At the r2SCAN meta-GGA level, a neutral oxygen vacancy (V_O) in ordered Mg0.25Cd0.25Zn0.5O (space group I-42m, No. 121) shows a vacancy-induced change in total magnetic moment of 0.00 μ_B. At the r2SCAN meta-GGA level, a neutral cadmium vacancy (V_Cd) in ordered Hg0.2Cd0.8S (space group Cmc21, No. 36) shows a vacancy-induced change in total magnetic moment of 0.00 μ_B. According to r²SCAN+rVV10, a neutral tellurium vacancy (V_Te) in Ag2MgGeTe4 (space group I-4, No. 82) has a vacancy-induced change in total magnetic moment of 0.00 μ_B. At the r²SCAN+rVV10 level, a neutral indium vacancy (V_In) in epsilon-indium monoselenide shows a vacancy-induced change in total magnetic moment of 0.00 μ_B. At the r²SCAN+rVV10 level, a neutral lead vacancy (V_Pb) in Pb3As2 (space group R-3m, No. 166) shows a vacancy-induced change in total magnetic moment of 0.00 μ_B. According to r²SCAN+rVV10, a neutral gallium vacancy (V_Ga) in 3R-gallium selenide has a vacancy-induced change in total magnetic moment of 0.00 μ_B. According to r2SCAN meta-GGA, a neutral O vacancy in HgAs2O6 (space group P-31m) has a vacancy-induced change in total magnetic moment of 0.00 μ_B. According to r2SCAN meta-GGA, a neutral copper vacancy (V_Cu) in CuCd2InS4 (space group I-42m, No. 121) has a vacancy-induced change in total magnetic moment of 0.00 μ_B. At the r2SCAN meta-GGA level, a neutral strontium vacancy (V_Sr) in SrP3 (space group C2/m, No. 12) shows a vacancy-induced change in total magnetic moment of 0.00 μ_B. At the DFT (PBEsol) level, a neutral yttrium vacancy (V_Y) in Y2Rh3Sn5 (space group Cmc21, No. 36) shows a vacancy-induced change in total magnetic moment of 0.00 μ_B. According to r2SCAN meta-GGA, a neutral O vacancy in SrGd2O4 (space group Pnma) has a vacancy-induced change in total magnetic moment of 0.00 μ_B. According to r²SCAN+rVV10, a neutral bismuth vacancy (V_Bi) in bismuth copper oxyselenide (BiCuOSe) (space group P4/nmm, No. 129) has a vacancy-induced change in total magnetic moment of 0.00 μ_B. At the r2SCAN meta-GGA level, a neutral indium vacancy (V_In) in MgPdIn4 (space group I4/mcm, No. 140) shows a vacancy-induced change in total magnetic moment of 0.00 μ_B. According to r2SCAN meta-GGA, a neutral oxygen vacancy (Vac_O) in V3MoO6 (space group R3, No. 146) has a vacancy-induced change in total magnetic moment of 0.05 μ_B. At the r2SCAN meta-GGA level, a neutral O vacancy in KPbVO4 (space group Pnma) shows a vacancy-induced change in total magnetic moment of 0.00 μ_B. At the r²SCAN+rVV10 level, a neutral tellurium vacancy (V_Te) in AgMg2InTe4 (space group I-42m, No. 121) shows a vacancy-induced change in total magnetic moment of 0.00 μ_B. According to r²SCAN+rVV10, a neutral selenium vacancy (V_Se) in NaSbSe2 (space group R-3m, No. 166) has a vacancy-induced change in total magnetic moment of 0.00 μ_B. According to r2SCAN meta-GGA, a neutral sulfur vacancy (V_S) in BaTeS3 (space group Pnma, No. 62) has a vacancy-induced change in total magnetic moment of 0.00 μ_B. According to r2SCAN meta-GGA, a neutral Nb vacancy in Gd3NbO7 (space group Cmcm) has a vacancy-induced change in total magnetic moment of 3 μ_B. According to r2SCAN meta-GGA, a neutral zinc vacancy (V_Zn) in Cs2Zn3S4 (space group Ibam, No. 72) has a vacancy-induced change in total magnetic moment of 0.00 μ_B. According to r²SCAN+rVV10, a neutral cadmium vacancy (V_Cd) in ordered Mg0.2Cd0.8Te (space group I-4m2, No. 119) has a vacancy-induced change in total magnetic moment of 0.00 μ_B. According to r2SCAN meta-GGA, a neutral oxygen vacancy (V_O) in Sr3Ga2O6 (space group I4/mmm, No. 139) has a vacancy-induced change in total magnetic moment of 0.00 μ_B. At the r2SCAN meta-GGA level, a neutral Co vacancy in Mn3Co4Al (space group I4/mmm) shows a vacancy-induced change in total magnetic moment of 3.3 μ_B. At the r²SCAN+rVV10 level, a neutral gallium vacancy (V_Ga) in Y6GaSe3S2 (space group C2/m, No. 12) shows a vacancy-induced change in total magnetic moment of 0.00 μ_B.